Calculations on rhombohedral CaLa4Mg2 (space group R-3m) with r²SCAN yield a calculated Eg of 0.00 eV. Calculations on MnNiRhIn (space group F-43m) with r²SCAN yield an imaginary part of the interband dielectric function at 3 eV of 8.8 and an imaginary part of the interband dielectric function at 5 eV of 7.2. With r²SCAN, we obtain for hexagonal W2MnFe3 (space group P63/mmc) an average Bader charge of W of 0.26 e, an average Bader charge of Mn of 0.23 e and an average Bader charge of Fe of -0.25 e. With r²SCAN, we obtain for cubic ZnRh5S8 (space group F-43m) an effective mass of electrons of 1.00 m_e. With r2SCAN+U, we obtain for rhombohedral CsIn2NpI6 (space group R3) an electric field gradient (EFG) Vzz at cesium nuclei of 2.20 ×10²¹ V/m², an electric field gradient asymmetry η at the cesium nucleus of 0.00, an unsigned quadrupole coupling constant (QCC) of Cs of 0.183 MHz and a maximum cesium nuclear quadrupole resonance (NQR) frequency of 0.039 MHz. Calculations on triclinic SbPS (space group P1) with r2SCAN + SOC yield an electronic band gap at the r2SCAN+SOC level of 1.07 eV. With r²SCAN, we obtain for orthorhombic MgFe2B4 (space group Immm) a nearest-neighbour B–B distance of 1.75 Å, a Fe–B nearest-neighbor distance of 2.11 Å and a Mg–B nearest-neighbor distance of 2.35 Å. With r²SCAN, we obtain for monoclinic MnAsO2At (space group P21/m) an average atomic basin volume of manganese from Bader analysis of 12.4 Å³, an average atomic basin volume of arsenic from Bader analysis of 14.3 Å³, an average atomic basin volume of oxygen from Bader analysis of 13.0 Å³ and an average atomic basin volume of astatine from Bader analysis of 41.3 Å³. Calculations on monoclinic C7H7BrN2O (space group P21) with r2SCAN+rVV10 yield an electron effective mass along b of 1.7 m_e, an electron effective mass me* along the a direction of 2.0 m_e and an electron effective mass perpendicular to the ab plane of 47 m_e. With r2SCAN+rVV10, we obtain for tetragonal BaTaP (space group P4/nmm) a formation energy per atom of -0.87 eV/atom. With r²SCAN, we obtain for tetragonal Mg2Pt4CuSi3 (space group P-4m2) an unsigned quadrupole coupling constant (QCC) of Cu of 14.1 MHz and a maximum copper nuclear quadrupole resonance (NQR) frequency of 7.03 MHz. With r²SCAN, we obtain for tetragonal CoNi4Zn (space group P4/mmm) an ωp of 4.86 eV, a √⟨v_F²⟩ of 3.58 ×10⁵ m/s, a ρ·λ of 7.96 ×10⁻¹⁶ Ω m², a ħω_p,min of 2.89 eV, a max. plasma freq. of 5.59 eV and a ρλ product along the best axis of 5.94 ×10⁻¹⁶ Ω m².